DFT-HSE06 predicts that triclinic In₃Ga₃NP₄As [#1] has a calculated E_g (direct) of 1.057 eV.
DFT-PBEsol predicts that NbFe2 [Fd-3m] (spins ferromagnetic) has a lattice parameter along the a axis of 6.682 Å, a ρ of 9.109 g/cm^3 and a mean distance to the closest neighbouring atom of 2.498 Å.